DFT results

Te8S (C2, No. 5), temperature: 900, bands: hse06, carriers: electrons, doping: 19 by strained cells' levels (r2SCAN, without spin-orbit coupling) -> CBM deformation potential E_def 1.8 eV